| crystal | symmetry | case | method | result |
|---|---|---|---|---|
| BaSrAu10 | P6/mmm, No. 191 | +1.6% uniaxial strain along [0001] | DFT (LDA) | DOS near EF (about ±0.4 eV) 0.348 states/eV per atom |
| CaHf2W2S6 | P4/mmm, No. 123 | at 15 GPa | DFT-PBEsol | DOS near EF (about ±0.4 eV) 0.412 states/eV per atom |
| MnPBr | Pca21, No. 29 | spins alternating (001) planes | DFT-r2SCAN | DOS near EF (about ±0.4 eV) 0.453 states/eV per atom; maximum local spin moment 3.360 μB |
| TiV2NbO8 | Immm, No. 71 | - | DFT (LDA) | DOS near EF (about ±0.4 eV) 0.502 states/eV per atom; spin polarisation near the Fermi level 75.65 %; maximum local spin moment 1.208 μB |
| SnSi7C4Ge4 | P3m1, No. 156 | -1.6% biaxial strain in the (0001) plane | DFT-PBEsol | DOS near EF (about ±0.4 eV) 0.184 states/eV per atom; E_strain 4.342 meV per atom; mean in-plane stress (negative in compression) -2.506 GPa |
| Ca3CdCu2O6 | P2/m, No. 10 | - | DFT-PBE | DOS near EF (about ±0.4 eV) 0.141 states/eV per atom |
| Ta6CN5 | P2/m, No. 10 | - | DFT-PBEsol | DOS near EF (about ±0.4 eV) 0.377 states/eV per atom |
| Sb3Al4P4As3 | R3m, No. 160 | - | DFT-PBE | DOS near EF (about ±0.4 eV) 0.139 states/eV per atom |
| Ag3Ga3Se5Te | Cm, No. 8 | - | PBE+D3(BJ) | DOS near EF (about ±0.4 eV) 0.116 states/eV per atom |
| tungsten diphosphide | Pa-3, No. 205 | - | DFT-r2SCAN | DOS near EF (about ±0.4 eV) 1.231 states/eV per atom; energy relative to the C2/m phase 771.7 meV per atom |
| Bi2Se | P-3m1, No. 164 | -0.5% biaxial strain in the (0001) plane | rVV10 | DOS near EF (about ±0.4 eV) 0.519 states/eV per atom; E_strain 0.288 meV per atom; mean in-plane stress (negative in compression) -0.318 GPa |
| MoSiC2 | R3m | - | DFT-r2SCAN | DOS near EF (about ±0.4 eV) 0.441 states/eV per atom |
| W3Mo5N8 | Cm, No. 8 | +2% biaxial strain in the (001) plane | DFT-PBEsol | DOS near EF (about ±0.4 eV) 0.377 states/eV per atom; E_strain 12.88 meV per atom; mean in-plane stress (negative in compression) 10.31 GPa |
| HfZr3Se8 | C2/m, No. 12 | +3.6% shear strain between [100] and [010] | DFT-PBE | DOS near EF (about ±0.4 eV) 0.322 states/eV per atom; E_strain 4.873 meV per atom; tangential stress 1.901 GPa |
| AgBi2 | P21/c | on the lattice of AgSb2 | DFT-PBE | DOS near EF (about ±0.4 eV) 0.416 states/eV per atom |
| WVO4 | Cmmm, No. 65 | spins alternating (001) planes | DFT-PBE | DOS near EF (about ±0.4 eV) 0.559 states/eV per atom; maximum local spin moment 1.426 μB; energy difference E − EFM (reference initialized as FM) 11.15 meV per V atom |